Computed values

compound  symmetry  system  experiment  theory  remark  result
Sn3HfS3Se5  P3m1  -  -  r2SCANh  -  computed bandgap 1.49 eV
PdRuTi₆  Pm-3, No. 200  -  -  HSE12s  without LO-TO splitting  top zone-centre optical mode 313 cm^-1
Al₃Ga₅SSe₇  P3m1, No. 156  at a pressure of 0.5 GPa  -  LDA  -  hole effective mass (harmonic mean over directions) 0.395 m_0
VAu3  P63/mmc  -  -  HSE06  not the ground state  computed bandgap 0.00 eV
Nb7Ni  R-3m  +1% uniaxial strain along [11-20]  -  PET-OMat-S (machine-learned potential)  -  elastic strain energy 0.438 meV/atom; uniaxial normal stress (compression negative) 0.809 GPa
CaAg2GeSSe3  P1  -  -  HSE06  -  computed bandgap 0.72 eV
MoPt₃  Pm-3m, No. 221  -1.5% biaxial strain parallel to (001)  -  AM05  -  net spin moment 0.00 μB/atom
C₃H₅N₉  P-1, No. 2  at a pressure of 1.5 GPa  -  HSE06+D3  -  longest H–neighbour distance in the first coordination sphere 1.091 Å; ΔV/V0 -8.175 %
Cu₃NbS₃Se  R3m, No. 160  -  -  LDA  doubtful: it includes the strain energy of another functional's geometry  formation energy from the elements -0.61 eV atom⁻¹
ZnSnSb2  I-42d  +3% uniaxial strain along [100]  -  r²SCAN  -  mean atomic volume 31.9 Å³ per atom
Ge₂Hf₃  P4/mbm, No. 127  at a pressure of 2.5 GPa  Ge2Hf3 (U3Si2 type, P4/mbm) at ambient pressure: a = 7.06, c = 3.72 Å  r²SCAN  -  a-axis lattice constant 7.082 Å; c-axis lattice parameter 3.674 Å; mass per unit volume 12.27 g/cm3; mean nearest-neighbor separation 2.685 Å; minimum first-shell coordination distance d_min of Ge 2.612 Å; longest Ge–neighbour distance in the first coordination sphere 2.826 Å
Cl₆InRbZn  P312, No. 149  -  -  PBEsol  -  formation energy from the elements -1.39 eV atom⁻¹